Computed values

Formula, Space group, Theory, DOS near EF (about ±0.4 eV) [states/eV per atom], Maximum site-projected spin moment [Bohr magnetons]
Pd2Cr, P2_1/m, PBEsol, 1.126, 2.770